{"compound": "tetragonal TaRuSr2O6", "space_group": "P4/mmm, no. 123", "method": "r2SCAN meta-GGA", "calculated band gap [eV]": 0.0}
{"compound": "BaBi2O6", "space_group": "P-31m", "measured": "optical gap = 2.6 eV (diffuse reflectance)", "method": "r2SCAN meta-GGA", "calculated band gap [eV]": 1.9}
{"compound": "YPt2Al2", "space_group": "I4/mmm", "method": "r2SCAN meta-GGA", "calculated band gap [eV]": 0.0}
{"compound": "CaNb2O4", "space_group": "Pbcm", "method": "G0W0 with spin-orbit coupling", "calculated band gap [eV]": 2.1}